Calculated properties

otherwise chlorine-terminated Ge(001) 2x1 surface, reaction AsH2C(CH3)3(g) → AsHC(CH3)3* + H* (dissociative adsorption) at the two atoms of one dimer (bare Ge and bare Ge), surface cell area 2.56 nm² by r²SCAN+rVV10 -> As-Ge distance at the transition state (a bond that the reaction forms) 2.47 Å, H-Ge distance at the transition state (a bond that the reaction forms) 1.91 Å, As-H distance at the transition state (a bond that the reaction breaks) 1.74 Å, lower bound on the transition state's imaginary frequency 667 cm-1
clean Cu(111), reaction NMe2* + H* → HNMe2 (ligand's removal by adsorbed hydrogen; following HNMe2 → NMe2* + H*), surface cell area 0.88 nm² by transition-state theory on rev-vdW-DF2//r²SCAN+rVV10 (remark: not checked against measurements) -> log10 of the rate constant of crossing the barrier in s⁻¹ (from the start of the path, 100 °C) 2.8, log10 of the rate constant of crossing the barrier in s⁻¹ (from the start of the path, 200 °C) 5.2, log10 of the rate constant of crossing the barrier in s⁻¹ (from the start of the path, 300 °C) 6.8, log10 of the rate constant of crossing the barrier in s⁻¹ (from the start of the path, 400 °C) 7.9
reaction Ir(Me-amd)(CO)2* → Ir(CO)2* + Me-amd* on Ir(111) precovered with 5.6 NH per nm², 1.61 nm² cell, Me-amd: N,N'-dimethylacetamidinate by rev-vdW-DF2 (remark: this method missed its lab check on clean surfaces' barriers; the layer has a lower arrangement that the search missed; the layer rearranges into a higher form than its reference, and a lower one may exist; the search may have missed a lower arrangement of the layer) -> activation barrier from the adsorbed reactant 0.40 eV, energy of the transition state relative to the gas-phase reactant -2.03 eV, energy of the transition state less that on the clean surface, both relative to the gas 1.05 eV
Al/V co-doped orthorhombic Pbcn HfO₂ with 6.25% Al and 6.25% V on the cation sites, zero pressure, one Hf₂₈Al₂V₂O₆₄ SQS by r²SCAN (remark: not checked against measurements) -> shortest edge of the pseudocubic cell 4.855 Å, middle edge of the pseudocubic cell 5.158 Å, longest edge of the pseudocubic cell 5.685 Å
unmodified ZrO₂(001) in the monoclinic phase, ordered monolayer of the phosphonic acid C12H27O3P (R-PO(OH)2 → RPO3H* + H*, R = dodecyl, H* on a surface anion), 2.48 × 10¹⁴ molecules/cm², 2 per cell by rev-vdW-DF2 (remark: this kind of calculation missed its lab check; protons moved, so the layer isn't quite the equation's product; includes a rearrangement of the surface) -> monolayer thickness (from the uncoated surface's top atom to the molecules', not counting H) 8.9 Å
initially bare amorphous InGaZnO₄, then with 7.7 HCl per nm² added, recoil ejection of GaCl from the surface, kick along the outward normal to the group GaCl as a whole with ligands that it shared with its neighbours, which has 3 Ga-O, 1 Ga-Cl and 1 Cl-Zn bonds to the surface and whose Ga lies 4.11 Å below the highest atom, 1.16 nm² cell at 0 K, one trajectory after a recoil of 12.54 eV, the departing fragment being the kicked atoms with any ligands that hung on them, less any that have broken away by r²SCAN molecular dynamics (remark: may be off, as the trajectory didn't conserve energy well; a learned potential made the glass) -> force pulling the departing fragment back (at 380.26 fs) -1.29 eV/Å, force pulling the departing fragment back (at 441.58 fs) -0.91 eV/Å
gas-phase dissociation SeH(NHtBu)⁻ (in loosely held pieces) → SeH⁻ + NHtBu by ωB97M-V//ωB97X-D3(BJ) (remark: not checked against measurements) -> dissociation energy at 0 K 0.52 eV
MgO, Li_Mg–Hᵢ center, charge -1, spin 1/2, about C3v symmetry, nucleus: O with 6 Mg at 2.07 to 2.14 Å and 1 H at 2.28 Å, 2.28 Å from the atom with the most spin by HSE06 (remark: this charge is never the stable one) -> isotropic ¹⁷O hyperfine coupling a -27.9 MHz, axial ¹⁷O hyperfine coupling b (A∥ = a + 2b) -6.10 MHz, quadrupole coupling eQVzz/h of ¹⁷O 0.09 MHz, net spin on the atom (in its Voronoi cell) 0.034 electrons, net s spin on the atom (in its PAW sphere) 0.003 electrons, net p spin on the atom (in its PAW sphere) 0.027 electrons
a layer of atomic O on the Si-terminated TaSi2(10-12) surface, 9.8 O atoms/nm² by BEEF-vdW on rescaled rev-vdW-DF2 geometries (remark: the same calculation in rev-vdW-DF2 missed its lab check on pure metals; metastable, as a structure with one of the layer's atoms under the surface lies lower) -> mean adsorption energy per O atom (O taken from gaseous H2O minus H2, negative if exothermic) -1.35 eV
wurtzite AlN (space group P63mc), Na on Al's site, net spin 2 μB at charge 0 and 1 μB at charge -1, in a metastable form at charge -1 by HISS (remark: this method missed its lab check) -> transition level above valence band (0/-1) 1.85 eV, transition level below conduction band (0/-1) 4.77 eV
cubic SrTiO₃ (Pm-3m) doped with Sb on 3.7% of the Ti sites (6.2×10²⁰ cm⁻³), regularly spaced neutral dopants, constrained to the pristine r2SCAN cell, no SO coupling by TASK on r²SCAN geometries (remark: not checked against measurements; forms that distort the whole host were lower) -> Fermi level above the conduction band edge (undoped host with as many electrons in jellium) 0.103 eV
Hf(MeCp)2(CH3) adsorbed on Si-terminated HfSi(210) (axes b < c < a) by rev-vdW-DF2 -> shortest bond from adsorbate Hf to surface Si 2.68 Å, shortest bond from adsorbate Hf to surface Hf 3.29 Å, shortest bond from adsorbate C to surface Hf 2.45 Å, shortest bond from adsorbate H to surface Hf 2.17 Å, longest Hf-C bond length within the adsorbate 2.83 Å, longest C-C bond length within the adsorbate 1.50 Å
non-crystalline In–Ga–Zn oxide with [In]:[Ga]:[Zn] = 1:4:1, Ga atom (neighbours O at 1.83, 1.83, 1.86 and 1.87 Å; nearest metal In at 2.97 Å; 3.98 Å from the defect) at an O vacancy holding one H (charge 0; as H on metal; the missing O was bonded to 1 In and 2 Ga; nearest metals Ga at 1.7 Å, In at 2.2 Å, Ga at 2.9 Å, Ga at 3.2 Å and Ga at 3.6 Å) by HSE06 on r²SCAN geometries (remark: a learned potential made the glass; it may ionize in a larger cell; this form is never the stable one in HSE06) -> net s spin on the atom (in its PAW sphere) 0.006 electrons, net p spin on the atom (in its PAW sphere) 0.004 electrons, net d spin on the atom (in its PAW sphere) 0.000 electrons
RhCl₃ + SiHCl₃ → Rh(SiCl₃)Cl₂ + HCl (silylation, gas phase) by transition-state theory with Eckart tunneling on PW6B95-D3(BJ)//ωB97X-D3(BJ) (remark: not checked against measurements; a ground state's spin is unsure; overstated, as the saddle lies below the reactants) -> log10 of the rate constant in cm³ molecule⁻¹ s⁻¹ (100 °C, high-pressure limit) -9.6, log10 of the rate constant in cm³ molecule⁻¹ s⁻¹ (200 °C, high-pressure limit) -9.6, log10 of the rate constant in cm³ molecule⁻¹ s⁻¹ (300 °C, high-pressure limit) -10.0, log10 of the rate constant in cm³ molecule⁻¹ s⁻¹ (400 °C, high-pressure limit) -10.5
exchange reaction TiH₃I(g) + SiH₄(g) → TiH₄(g) + SiH₃I(g) by r²SCAN-D4//ωB97X-D3(BJ) (remark: not checked against measurements) -> reaction enthalpy at 298 K 131.3 kJ/mol
the reaction Si3H8* → SiH3SiH2SiH2* + H* on Si-terminated NbSi2(10-12) precovered with 13.7 Si per nm², 1.53 nm² cell by optB88-vdW//rev-vdW-DF2 (remark: the same calculation in rev-vdW-DF2 missed its lab check on clean surfaces' barriers; the layer has a lower arrangement that the search missed; it binds differently on the clean surface) -> energy of the transition state less that on the clean surface, both relative to the gas 1.12 eV